1. beta-indium(II) selenide (space group P6_3/mmc), point defect O_Se, at the allowed chemical potentials that minimize its formation energy: r²SCAN+rVV10 with HSE06 band edges E_f(q = 0, E_F = E_VBM) 0.86 eV, E_f(q = -1, E_F = E_VBM) 2.69 eV
2. CaAlSiO4F (space group C2/c), point defect Ce_Ca, at the allowed chemical potentials that minimize its formation energy: r²SCAN with HSE06 band edges E_f(q = +2, E_F = E_VBM) -5.71 eV, E_f(q = +1, E_F = E_VBM) -3.78 eV, E_f(q = 0, E_F = E_VBM) 2.78 eV, E_f(q = -1, E_F = E_VBM) 9.76 eV, E_f(q = -2, E_F = E_VBM) 16.93 eV, E_f(q = -3, E_F = E_VBM) 24.12 eV
3. Ba2YGaTe5 (space group Cmc21), Ba on Y's site, in the growth that favours it most: r²SCAN+rVV10 with HSE06 band edges (remark: further charges may be stable) E_f(q = +1, E_F = E_VBM) 2.03 eV, E_f(q = 0, E_F = E_VBM) 1.48 eV, E_f(q = -1, E_F = E_VBM) 1.61 eV
4. YBiO3 (space group R3c), Pb on Bi's site, in the growth that favours it most: r²SCAN with HSE06 band edges (remark: further charges may be stable) E_f(q = -1, E_F = E_VBM) 1.95 eV
5. triclinic Ge₄SeS₃ (space group P1̄), neodymium-for-germanium substitution, 2i site at (0.38, 0.25, 0.88), under the growth conditions most favorable for the defect: r²SCAN+rVV10 with HSE06 band edges (remark: further charges may be stable) E_f(q = +1, E_F = E_VBM) 0.36 eV, E_f(q = 0, E_F = E_VBM) 1.98 eV
6. CaB2C2 (space group I4/mcm), point defect Be_B, at the allowed chemical potentials that minimize its formation energy: r²SCAN with HSE06 band edges (remark: further charges may be stable) E_f(q = -1, E_F = E_VBM) 2.20 eV
7. RbBaScSi3O9 (space group P2_1/c), point defect Al_Si, Wyck. 4e, frac. coords 0.25 0.75 0.82, defect's lowest-energy growth limit: r²SCAN with HSE06 band edges (remark: further charges may be stable) E_f(q = 0, E_F = E_VBM) 1.93 eV, E_f(q = -1, E_F = E_VBM) 3.80 eV
8. Ba2HfTiO6 (space group P4mm), Hf vacancy, in the growth that favours it most: r²SCAN with HSE06 band edges (remark: further charges may be stable) E_f(q = +2, E_F = E_VBM) 4.28 eV, E_f(q = +1, E_F = E_VBM) 4.66 eV, E_f(q = 0, E_F = E_VBM) 5.65 eV, E_f(q = -1, E_F = E_VBM) 6.96 eV, E_f(q = -2, E_F = E_VBM) 8.66 eV, E_f(q = -4, E_F = E_VBM) 10.15 eV
9. orthorhombic cadmium diphosphide, point defect H_i, at the allowed chemical potentials that minimize its formation energy: r²SCAN with HSE06 band edges E_f(q = +1, E_F = E_VBM) 0.41 eV, E_f(q = 0, E_F = E_VBM) 2.25 eV, E_f(q = -1, E_F = E_VBM) 3.19 eV
10. BaB2Se4 (space group Cccm), Ba vacancy, in the growth that favours it most: r²SCAN+rVV10 with HSE06 band edges E_f(q = 0, E_F = E_VBM) 2.08 eV, E_f(q = -1, E_F = E_VBM) 2.66 eV, E_f(q = -2, E_F = E_VBM) 3.51 eV
11. Ga3Al2P3S3 (space group Pmm2), F on S's site, site 1b at 0 0.5 0.22, in the growth that favours it most: r²SCAN with HSE06 band edges E_f(q = +1, E_F = E_VBM) -0.69 eV, E_f(q = -1, E_F = E_VBM) 3.93 eV
12. SrCaSi (space group Pnma), interstitial Si, in the growth that favours it most: r²SCAN with HSE06 band edges E_f(q = +4, E_F = E_VBM) 1.57 eV, E_f(q = +3, E_F = E_VBM) 1.41 eV, E_f(q = +2, E_F = E_VBM) 1.01 eV, E_f(q = +1, E_F = E_VBM) 1.27 eV, E_f(q = 0, E_F = E_VBM) 1.96 eV, E_f(q = -1, E_F = E_VBM) 2.74 eV